Calculated properties

| formula | symmetry | case | functional | remark | formation energy relative to that of interstitial O next to a vacancy of Al, vacancy on the 2d Al site [eV] |
|---|---|---|---|---|---|
| Al₃Ni₂ | P3̄m1 | O at a vacancy of Ni near Ni on Al's site, replacing one 2d Al atom | DFT (r2SCAN) | not checked against measurements | -0.62 |